Calculated properties

r2SCAN+rVV10 run on Ga3InS5 (No. 1), (11-1) surface plane finished: surface energy σ = 0.51 J m-2
DFT-r2SCAN run on NbTi3O6 (No. 146), (11-20) surface plane finished: surface energy σ = 1.49 J m-2
DFT-r2SCAN run on WEu4O7 (No. 4), (100) surface plane (remark: perhaps lowered by a distortion) finished: surface energy σ = 0.88 J m-2
r2SCAN+rVV10 run on CuCrP2S6 (copper chromium thiophosphate) (No. 14), (001) surface plane finished: surface energy σ = 0.16 J m-2
DFT-r2SCAN run on Ga5Cd5Zr16N8 (No. 187), (0001) surface plane finished: surface energy σ = 0.90 J m-2
r2SCAN+rVV10 run on GaInAs2 (No. 26), (130) surface plane finished: surface energy σ = 0.67 J m-2
DFT-r2SCAN run on Ta4Ca3O12F2 (No. 166), (21-31) surface plane finished: surface energy σ = 1.27 J m-2
r2SCAN+rVV10 run on RhGeRuTe3 (P21), (010) surface finished: surface energy σ = 0.93 J m-2
DFT-r2SCAN run on Sn3ZnO7 (No. 2), (011) surface plane finished: surface energy σ = 1.16 J m-2
DFT-r2SCAN run on Pt4BaLi8 (No. 139), (211) surface plane finished: surface energy σ = 0.79 J m-2
r2SCAN+rVV10 run on K2TaNbTe4 (P-6m2), (0001) surface (remark: may be polar) finished: surface energy σ = 0.58 J m-2
r2SCAN+rVV10 run on HfThO4 (No. 88), (101) surface plane finished: surface energy σ = 1.50 J m-2